KInZrS₄ (No. 11)
functional: DFT (r2SCAN)
decomposition energy for release of solid S: 0.94 eV per S atom
weight loss as sulfur in the first decomposition step: 3.0 %

NaCuS (No. 194)
functional: DFT (r2SCAN)
remark: the crystal is unstable
decomposition energy for release of solid S: 0.96 eV per S atom

BaSr₂TiS₅ (No. 140)
functional: r2SCAN+rVV10
remark: the crystal is unstable
decomposition energy for release of solid S: 0.94 eV per S atom

CsCeCuS₃ (No. 63)
functional: r2SCAN+rVV10
decomposition energy for release of solid S: 1.24 eV per S atom
weight loss as sulfur in the first decomposition step: 7.4 %